Simulation summary

CuTe2Cl, sheet, +3.6% biaxial strain in its plane by PBEsol => mean nearest-neighbour distance 2.417 angstrom, distance between the outermost atomic planes 2.586 angstrom, distance from tellurium to the closest atom in its first coordination shell 2.528 angstrom, d_max from Te to its first coordination shell 2.875 angstrom
Hf₂AuCuSi₄ (P-4m2, no. 115), +1.6% biaxial (110) strain at constant perpendicular cell length by PBEsol => mean nearest-neighbour distance 2.617 angstrom, distance from hafnium to the closest atom in its first coordination shell 2.732 angstrom, d_max from Hf to its first coordination shell 3.122 angstrom
Cd₃Zn₂O₅ (R-3m, no. 166), at the lattice parameters of Mg₃Zn₂O₅ by PBE => mean nearest-neighbour distance 2.110 angstrom, Cd-site bond length averaged over the 6 nearest neighbours 2.212 angstrom
KTiOSe (Pmm2), on the lattice of RbTiOSe by PBE => mean nearest-neighbour distance 2.314 angstrom, K-site bond length averaged over the 2 nearest neighbours 2.825 angstrom
Sc₅AlN₆ (P31m, no. 157), at the lattice parameters of Ga₅AlN₆ by PBE => mean nearest-neighbour distance 1.909 angstrom, Sc-site bond length averaged over the 4 nearest neighbours 1.990 angstrom
InCu₂ (P-3m1, no. 164), at the lattice parameters of AgCu₂ by r2SCAN => mean nearest-neighbour distance 2.542 angstrom, In-site bond length averaged over the 12 nearest neighbours 2.731 angstrom
ScY (R-3m, no. 166), at the lattice parameters of CeY by PBE => mean nearest-neighbour distance 3.511 angstrom, Sc-site bond length averaged over the 12 nearest neighbours 3.521 angstrom
CsCuI₃ (P6₃/mmc, no. 194), at the lattice parameters of CsMnI₃ by PBE => mean nearest-neighbour distance 3.110 angstrom, Cu-site bond length averaged over the 6 nearest neighbours 2.839 angstrom
Sn₄SSe₇ (Pm, no. 6), at the lattice parameters of W₄SSe₇ by PBE+D3(BJ) => mean nearest-neighbour distance 2.585 angstrom, Sn-site bond length averaged over the 6 nearest neighbours 2.848 angstrom
PdIn (Pm-3m), -1.5% uniaxial strain along [001], other dimensions held by PBEsol => mean nearest-neighbour distance 2.800 angstrom, distance from palladium to the closest atom in its first coordination shell 2.800 angstrom, d_max from Pd to its first coordination shell 2.800 angstrom
Sn₂S₃Se, sheet, at the lattice parameters of Mo₂S₃Se by PBEsol => mean nearest-neighbour distance 2.493 angstrom, distance between the outermost atomic planes 6.167 angstrom, Sn-site bond length averaged over the 6 nearest neighbours 2.599 angstrom
zinc-blende beryllium selenide, +1.5% shear deformation between [110] and [001] by PBEsol => mean nearest-neighbour distance 2.215 angstrom, distance from beryllium to the closest atom in its first coordination shell 2.215 angstrom, d_max from Be to its first coordination shell 2.232 angstrom
SnSi₂O₆ (C2, no. 5), +2% [001] uniaxial strain, lateral dimensions fixed by PBEsol => mean nearest-neighbour distance 1.664 angstrom, distance from silicon to the closest atom in its first coordination shell 1.626 angstrom, d_max from Si to its first coordination shell 1.638 angstrom
HfTiNb₂N₄ (P2/m, no. 10), +1.5% biaxial (001) strain at constant perpendicular cell length by r2SCAN => mean nearest-neighbour distance 2.195 angstrom, distance from hafnium to the closest atom in its first coordination shell 2.203 angstrom, d_max from Hf to its first coordination shell 2.207 angstrom
Sr₅Sb₃O₁₂ (P-1, no. 2), +1.6% [010] uniaxial strain, lateral dimensions fixed by PBE => mean nearest-neighbour distance 2.158 angstrom, distance from strontium to the closest atom in its first coordination shell 2.392 angstrom, d_max from Sr to its first coordination shell 3.112 angstrom
SrZrPd₄Al₄ (P4mm, no. 99), at the lattice parameters of SrZrPd₄Ga₄ by PBE => mean nearest-neighbour distance 2.621 angstrom, Al-site bond distance averaged over the first neighbor shell 2.532 angstrom
Ga₂Al₂SbAs₃ (Amm2, no. 38), +1.5% [010] uniaxial strain, lateral dimensions fixed by PBEsol => mean nearest-neighbour distance 2.493 angstrom, distance from antimony to the closest atom in its first coordination shell 2.593 angstrom, d_max from Sb to its first coordination shell 2.610 angstrom
Al₃As₂Sb (P3m1, no. 156), at the lattice parameters of Al₃P₂Sb by PBEsol => mean nearest-neighbour distance 2.435 angstrom, As-site bond length averaged over the 4 nearest neighbours 2.430 angstrom
Ti₆CN₅ (P-3m1, no. 164), at the lattice parameters of Hf₆CN₅ by PBE => mean nearest-neighbour distance 2.259 angstrom, Ti-site bond length averaged over the 6 nearest neighbours 2.278 angstrom
HfTeO4 (Cmmm) by PBE (remark: doubtful) => mean nearest-neighbour distance 2.116 angstrom, Hf-site bond length averaged over the 6 nearest neighbours 2.106 angstrom
face-centered cubic nickel by PBEsol => mean nearest-neighbour distance 2.451 angstrom, a-axis lattice constant 3.466 angstrom, Ni-site bond length averaged over the 12 nearest neighbours 2.451 angstrom [experimental value: a = 3.517 Å (fcc)]
HfSeTe, sheet, at the lattice parameters of VSeTe by PBEsol => mean nearest-neighbour distance 2.691 angstrom, distance between the outermost atomic planes 3.813 angstrom, Hf-site bond length averaged over the 6 nearest neighbours 2.743 angstrom
Pb₂OSe (P-4m2, no. 115), at the lattice parameters of Pb₂OS by rVV10 => mean nearest-neighbour distance 2.739 angstrom, Se-site bond length averaged over the 4 nearest neighbours 2.739 angstrom
In₂AlAs₃ (Cc, no. 9), +2% biaxial (010) strain at constant perpendicular cell length by PBEsol => mean nearest-neighbour distance 2.547 angstrom, distance from arsenic to the closest atom in its first coordination shell 2.486 angstrom, d_max from As to its first coordination shell 2.690 angstrom
CuAu-ordered Ga2PAs (P-4m2), -3% biaxial strain in the (001) plane, other dimensions held by PBEsol => mean nearest-neighbour distance 2.339 angstrom, distance from arsenic to the closest atom in its first coordination shell 2.385 angstrom, d_max from As to its first coordination shell 2.385 angstrom
CsTiBr₃ (P6₃/mmc, no. 194), +3% biaxial (0001) strain at constant perpendicular cell length by PBEsol => mean nearest-neighbour distance 2.868 angstrom, distance from bromine to the closest atom in its first coordination shell 2.643 angstrom, d_max from Br to its first coordination shell 2.643 angstrom
GeS, sheet, +3% biaxial strain in its plane by PBE => mean nearest-neighbour distance 2.417 angstrom, distance between the outermost atomic planes 2.546 angstrom, distance from germanium to the closest atom in its first coordination shell 2.417 angstrom, d_max from Ge to its first coordination shell 2.495 angstrom
rock-salt indium(III) nitride (Fm-3m, no. 225), at the lattice parameters of HfN by PBEsol => mean nearest-neighbour distance 2.245 angstrom, In-site bond length averaged over the 6 nearest neighbours 2.245 angstrom
NbWS4 (P-6m2), +3.38% shear strain between [1-100] and [11-20] by PBE+D3(BJ) => mean nearest-neighbour distance 2.424 angstrom, distance from tungsten to the closest atom in its first coordination shell 2.408 angstrom, d_max from W to its first coordination shell 2.434 angstrom
Mn6AuGaC2 (P4/mmm), +1% biaxial strain in the (100) plane, other dimensions held by PBE => mean nearest-neighbour distance 2.116 angstrom, distance from carbon to the closest atom in its first coordination shell 1.952 angstrom, d_max from C to its first coordination shell 1.983 angstrom
Ag3Cu3Sn2 (Pm), +2.4% biaxial strain in the (001) plane, other dimensions held by r2SCAN => mean nearest-neighbour distance 2.721 angstrom, distance from copper to the closest atom in its first coordination shell 2.602 angstrom, d_max from Cu to its first coordination shell 3.464 angstrom
YInSe₂Cl₂, sheet, at the lattice parameters of YInTe₂Cl₂ by PBE => mean nearest-neighbour distance 2.617 angstrom, distance between the outermost atomic planes 3.128 angstrom, Se-site bond length averaged over the 3 nearest neighbours 2.780 angstrom